NiRh3Ir3 [P63/m] / DFT (r2SCAN) / formation enthalpy: 0.05 eV atom⁻¹
La2Ni4InGe3 [P-4m2] / DFT (r2SCAN) / formation enthalpy: -0.62 eV atom⁻¹